a free-standing (001) film of 8 cation layers cut from polar orthorhombic (Pca21) HfO2, polar axis c, 1×2 cell, with 1 × (O²⁻ added on the positive face and O²⁻ taken off on the negative face) per 52 Å² cell by r2SCAN+rVV10 (remark: not checked against measurements) => vacuum-level shift on going from the negatively to the positively polarised face -0.35 eV
free-standing (101) slab of polar orthorhombic (Pca21) Hf0.5Zr0.5O2 with 10 cation layers, polar axis c, Hf and Zr in alternate planes, bare by PBEsol on r2SCAN+rVV10 geometries (remark: not checked against measurements; it may have no barrier to the lower form; only metastable) => vacuum-level shift on going from the negatively to the positively polarised face -2.54 eV